{"formula": "hydrogenated amorphous SiC with 42 atomic percent hydrogen (simulated as Si₄₀C₄₄H₆₀)", "case": "reaction Si-CH3 + CH3OH → Si-OCH3 + CH4 of one molecule with one Si-CH3 bond, one representative site: d(Si–C) = 1.88 Å, attacked Si neighbors 4 C, leaving C neighbors 3 H + 1 Si, ∠Si–C–X = 106°, 108°, 120° from this bond", "xc": "r2SCAN+rVV10", "remark": "barely checked against measurements; the glass is a bond-switching model; probably about 0.2 eV too low, to judge by coupled cluster on molecules", "E(TS) − E(free molecule) − E(empty glass) [eV]": 2.28, "activation energy relative to the molecule's lowest-energy state next to the bond [eV]": 1.94}